formula & system & functional & remark & result \\
\hline
α-cristobalite SiO2(101) with 4.9 Si-CH3 per nm² & C atom (in C5H8O2; bonded to 2 C and O) of reacted acetylacetone (enol) (turned into C6H11O2 (with CH3 from the slab, on Si)), coverage 0.61 per nm² & PBEsol ΔSCF on r²SCAN+rVV10 geometries & its lab check passed, but had no case like this; other products may be lower & core-level C 1s binding energy (from the vacuum level of the adsorbate-free surface, calibrated to one measured line) 291.06 eV \\
clean (0001) surface of ruthenium & C atom (in C2H6N; bonded to 3 H and N; one of 2 alike) of the adsorbed product of the step Ti(NMe2)4 → Ti(NMe2)3* + NMe2*, areal coverage of 0.99 per square nanometer & PBEsol ΔSCF on r²SCAN+rVV10 geometries & its lab check passed, but had no case like this; the product may have lower forms & core-level C 1s binding energy (from the Fermi level, calibrated to one measured line) 285.17 eV \\
(0001) face of beta-Si$_3$N$_4$ bearing 6.0 NH$_2$ and 6.0 NH species per square nanometre & C atom (in C4H15HfN4; bonded to 3 H and N; one of 4 alike) of the adsorbed product of the step N-Hf(NMe2)3* + N2H4 → N-Hf(NMe2)2(NHNH2)* + HNMe2 (earlier: Hf(NMe2)4 binds at N-H and loses NMe2 as HNMe2), areal coverage of 0.67 per square nanometer & PBEsol ΔSCF on r²SCAN+rVV10 geometries & its lab check passed, but had no case like this; the product may have lower forms & core-level C 1s binding energy (from the vacuum level of the adsorbate-free surface, calibrated to one measured line) 289.22 eV \\
clean (111) surface of rhodium & C atom (bonded to 3 H and Al, and to Rh of the surface; one of 2 alike) of intact adsorbed AlMe3, areal coverage of 1.01 per square nanometer & r²SCAN ΔSCF on r²SCAN+rVV10 geometries & its lab check passed, but had no case like this & core-level C 1s binding energy (from the Fermi level, calibrated to one measured line) 283.63 eV \\
dimerized (100) surface of Si$_{0.5}$Ge$_{0.5}$ with (2×1) periodicity and one hydrogen atom adsorbed on each dimer atom & C atom (in C6H18HfN3; bonded to 3 H and N; one of 6 alike) of the adsorbed product of the step Si-H* + Hf(NMe2)4 → Si-Hf(NMe2)3* + HNMe2, areal coverage of 0.82 per square nanometer & PBEsol ΔSCF on r²SCAN+rVV10 geometries & its lab check passed, but had no case like this; one random arrangement of the alloy; the product may have lower forms & core-level C 1s binding energy (from the vacuum level of the adsorbate-free surface, calibrated to one measured line) 290.76 eV \\
bare Mo(110) & C atom (bonded to N and 2 C, and to Mo of the surface; C-N 1.40 Å, C-C 1.41 to 1.45 Å, C-surface Mo 2.19 Å) of intact adsorbed benzotriazole, coverage 0.89 per nm² & PBEsol ΔSCF on r²SCAN+rVV10 geometries & its lab check passed, but had no case like this & core-level C 1s binding energy (from the Fermi level, calibrated to one measured line) 285.54 eV \\
clean (111) surface of iridium & C atom (in CH3Zn; bonded to 3 H and Zn) of reacted ZnMe2 (split into CH3Zn (on Ir) and CH3 (on Ir)), areal coverage of 0.98 per square nanometer & r²SCAN ΔSCF on r²SCAN+rVV10 geometries & its lab check passed, but had no case like this; other products may be lower; a charge-transfer final state, so the main line may lie higher & core-level C 1s binding energy (from the Fermi level, calibrated to one measured line) 282.59 eV \\
clean monoclinic HfO$_2$($\bar{1}$11) surface & C atom (bonded to H, O and 2 C) of intact adsorbed iPrOH, areal coverage of 0.76 per square nanometer & HSE06 ΔSCF on r²SCAN+rVV10 geometries & its lab check passed, but had no case like this & core-level C 1s binding energy (from the vacuum level of the adsorbate-free surface, calibrated to one measured line) 291.99 eV \\